Calculations on a neutral In antisite on the Ca site in Ca$_3$Pd$_2$In$_3$Ge (P31m) (27-atom cell, chemical potentials of the pure elements) with HSE06 hybrid DFT (remark: doubtful: it includes the strain energy of another functional's geometry) yield a defect formation energy of 0.98 eV.
With PET-OMAD-S (machine-learned potential), we obtain for a neutral Si vacancy (site 3 of 3) in TiRu6Si5 (C2/m) (36-atom cell, from the pure elements) a defect formation energy of 1.57 eV.
With DFT-LDA, we obtain for a neutral In vacancy (site 1 of 5) in In$_5$GaP$_4$Sb$_2$ (Cm) (36-atom cell, chemical potentials of the pure elements) (remark: doubtful: it includes the strain energy of another functional's geometry) a defect formation energy of 2.20 eV.
Calculations on a neutral Si vacancy (site 6 of 11) in Ge4Si11C (Pm) (32-atom cell, from the pure elements) with r2SCAN meta-GGA yield a defect formation energy of 1.59 eV.
Calculations on a neutral Sc antisite on the Hf site (next to 12 Al, 3 Hf and 1 Sc) in ScHf$_3$Al$_8$ (P3m1) (36-atom cell, chemical potentials of the pure elements) with r²SCAN+SOC (remark: doubtful: it includes the strain energy of another functional's geometry) yield a defect formation energy of 0.07 eV.
With HSE06 hybrid DFT, we obtain for a neutral Y interstitial in CaY2Te3 (P-3m1) (24-atom cell, from the pure elements) (remark: doubtful: it includes the strain energy of another functional's geometry) a defect formation energy of 4.54 eV.
With DFT (PBEsol), we obtain for a neutral Cu interstitial in InAl5P6 (C222) (24-atom cell, from the pure elements) a defect formation energy of 1.52 eV.
Calculations on a neutral P vacancy (site 2 of 4) in In$_2$GaP$_2$As (Pm) (24-atom cell, chemical potentials of the pure elements) with DFT (PBEsol) yield a defect formation energy of 2.45 eV.
With r2SCAN meta-GGA, we obtain for a neutral Mn vacancy (next to 6 Co and 2 Ni) in Mn$_6$Co$_5$Ni (Immm) (24-atom cell, chemical potentials of the pure elements) a defect formation energy of 3.20 eV.
Calculations on a neutral In vacancy in In$_2$Ga$_3$P$_5$ (I$\bar{4}$m2) (30-atom cell, chemical potentials of the pure elements) with vdW-DF3-opt1 (remark: doubtful: it includes the strain energy of another functional's geometry) yield a defect formation energy of 3.62 eV.
Calculations on a neutral Ge vacancy (next to 5 Ge, 4 Nb and 1 Ti) in TiNb$_2$Ge$_6$ (C222) (36-atom cell, chemical potentials of the pure elements) with PET-OMAD-S (machine-learned potential) yield a defect formation energy of 1.59 eV.
With r²SCAN+rVV10, we obtain for the neutral O interstitial in PtPd$_4$Ni$_4$ (I4/mmm) (27-atom cell, chemical potentials of the pure elements) a defect formation energy of 0.06 eV.
Calculations on a neutral Si vacancy (site 2 of 5) in Sn$_3$Si$_5$C$_3$Ge$_5$ (Pm) (32-atom cell, chemical potentials of the pure elements) with HSE06 hybrid DFT (remark: doubtful: it includes the strain energy of another functional's geometry) yield a defect formation energy of 2.82 eV.
Calculations on a neutral Ni vacancy in Ni$_2$AuIn (P4/mmm) (32-atom cell, chemical potentials of the pure elements) with WC (remark: doubtful: it includes the strain energy of another functional's geometry) yield a defect formation energy of 0.54 eV.
Calculations on a neutral Ge vacancy (4-fold site) in Sr2Zn4AlGe3 (P-4m2) (30-atom cell, from the pure elements) with r²SCAN+SOC (remark: doubtful: it includes the strain energy of another functional's geometry) yield a defect formation energy of 1.23 eV.
With TM, we obtain for the neutral H interstitial in Ta$_4$VCrC$_4$ (R$\bar{3}$m) (40-atom cell, chemical potentials of the pure elements) (remark: doubtful: it includes the strain energy of another functional's geometry) a defect formation energy of -0.10 eV.
Calculations on a neutral Sb vacancy (site 3 of 7) in InGa$_7$PSb$_7$ (Cm) (32-atom cell, chemical potentials of the pure elements) with PET-OMAD-S (machine-learned potential) yield a defect formation energy of 2.51 eV.
With AM05, we obtain for a neutral Ni-on-In antisite in Ni4AuIn (F-43m) (24-atom cell, from the pure elements) (remark: not the ground state; doubtful: it includes the strain energy of another functional's geometry) a defect formation energy of 1.21 eV.
With r²SCAN+rVV10, we obtain for a neutral Pd antisite on the In site (next to 5 In and 6 Pd) in PdIn (C2/m) (30-atom simulation cell, In-rich chemical potentials) a defect formation energy of 2.20 eV.
With r²SCAN+rVV10, we obtain for a neutral Ag vacancy in L12-ordered AgCu$_3$ (32-atom simulation cell, Ag-rich chemical potentials) (remark: doubtful: it includes the strain energy of another functional's geometry) a defect formation energy of 1.34 eV.
Calculations on a neutral Hf vacancy in Hf$_2$Zr$_2$NbS$_{10}$ (P$\bar{3}$m1) (45-atom cell, chemical potentials of the pure elements) with r²SCAN+SOC (remark: doubtful: it includes the strain energy of another functional's geometry) yield a defect formation energy of 7.71 eV.
With DFT (PBEsol), we obtain for a neutral Sr interstitial in Sr3Pd4Sb4 (Pmmm) (33-atom cell, from the pure elements) a defect formation energy of 0.90 eV.
With r²SCAN+D3(BJ), we obtain for a neutral O vacancy (site 2 of 2) in Ba$_2$RuAlO$_6$ (R$\bar{3}$m) (40-atom cell, chemical potentials of the pure elements) (remark: not the ground state) a defect formation energy of 3.82 eV.
Calculations on a neutral Sc-on-Zn antisite (6-fold site) in Sc2Au2Zn3 (C2/m) (28-atom cell, from the pure elements) with DFT (PBEsol) yield a defect formation energy of 0.04 eV.
Calculations on a neutral C interstitial in Sc3O (P63/mcm) (24-atom cell, Sc-rich) with DFT (PBEsol) yield a defect formation energy of -1.35 eV.
With r2SCAN meta-GGA, we obtain for a neutral O vacancy in magnesium orthogermanate (Fddd) (28-atom cell, chemical potentials of the pure elements) a defect formation energy of 3.83 eV.
With r²SCAN+SOC, we obtain for a neutral Sc vacancy (15-fold site) in Sc$_3$Pd$_2$Zn$_7$ (C2/m) (36-atom cell, chemical potentials of the pure elements) (remark: doubtful: it includes the strain energy of another functional's geometry) a defect formation energy of 1.64 eV.
Calculations on a neutral Sc antisite on the Ga site in Sc$_3$GaAl$_2$N$_6$ (P$\bar{3}$m1) (48-atom cell, chemical potentials of the pure elements) with HSE06 hybrid DFT (remark: doubtful: it includes the strain energy of another functional's geometry) yield a defect formation energy of -3.72 eV.
With DFT (PBEsol), we obtain for a neutral Ti vacancy in Ti$_6$Rh$_7$Al$_{16}$ (Fm$\bar{3}$m) (29-atom cell, chemical potentials of the pure elements) a defect formation energy of 2.70 eV.
Calculations on a neutral nickel vacancy defect (Vac_Ni) (site 2 of 2) in Ni2PbPtO6 (R3, no. 146) (40-atom cell, chemical potentials of the pure elements) with r2SCAN meta-GGA yield a defect formation energy of 2.78 eV.
With r2SCAN meta-GGA, we obtain for a neutral S vacancy (site 2 of 3) in Li$_5$AlS$_4$ (P2$_1$/m) (40-atom cell, chemical potentials of the pure elements) a defect formation energy of 4.24 eV.
Calculations on a neutral Cl vacancy in TiClI2 (Ama2) (32-atom cell, from the pure elements) with r²SCAN+D3(BJ) yield a defect formation energy of 2.90 eV.